First-principles data

r²SCAN run on cubic copper [Fm-3m], W_Cu-N_i pair, 108-site supercell, 3.15 Å apart, sharing 3 host neighbours, N beside 6 Cu finished: d_min(N-Cu) = 1.92 Å